Simulation summary

Task: estimate the vdW-DF2 result for atomic N/TiN(100), clean surface (coverage 0.86 per nm²) (remark: a bond of the surface opens).
Answer: length of the shortest adsorbate-to-surface N-Ti bond 2.20 Å

Task: estimate the r²SCAN+rVV10 result for HfCp(NMe2)3 adsorbed on bare rutile TiO2(110) (coverage 0.87 per nm², intact) (remark: at best metastable, as a reacted form is lower in r2SCAN+rVV10).
Answer: length of the shortest adsorbate-to-surface N-Ti bond 2.20 Å, largest Δr(Hf–N) upon adsorption 0.223 Å, largest Δr(Hf–C) upon adsorption -0.064 Å and largest Δr(C–N) upon adsorption 0.030 Å